DFT results

r²SCAN predicts that the (100) facet of Mo3 Ti2 (space group C2/m) (12.7 Å thick layer) has a mean distance to the nearest neighbour of 2.595 Å, a distance between the film's outermost nuclei of 11.13 Å and a shortest distance between two atoms of 2.489 Å.
HSE predicts that Sc substituting for Ti in ZrTiIr2Co2Zn2 (space group P-4m2) (1 in 4) (remark: doubtful: the average over energy may be far from the value at the Fermi level itself, and can even change the other way) has a density of states within about 0.4 eV of the Fermi level of 0.166 states/eV per atom.
r2SCAN+D3(BJ) gives Nb1 Re1 S4 (space group P-1) a volume of 19.0 Å³ per atom.
SCAN+rVV10 predicts that InGaS2Se (space group Cmc21) has a calculated smallest direct gap of 2.123 eV.
PET-OMat-S (machine-learned potential) gives Cd3 Li2 Mg1 Sc2 Te8 (space group C2) a transverse speed of sound in a polycrystal of 1.258 km/s and an elastic Debye temperature of 129.4 K.
r²SCAN predicts that the (110) facet of chalcopyrite BeGeAs₂ (11.4 Å thick layer) has a calculated smallest direct gap of 1.240 eV.
GGA-PBEsol gives a neutral germanium vacancy (V_Ge) in Ge1 Hf1 Ni1 (space group F-43m) (supercell of 24 atoms) a calculated gap between filled and empty levels of 0.000 eV.
SOGGA gives the (110) surface of Mg8Pt2Ni (space group C2/m) (4.3 Å film) a work function of 3.01 eV.